Cu2NiSiS4 (Fmm2), at 300 K | DFT (r2SCAN) | cubic anharmonic force as a percentage of the harmonic force at classical thermal displacements 21 | 4ph percentage of the scattering rate of heat-carrying modes 11 | percent of lattice heat conduction due to interband phonon tunneling 2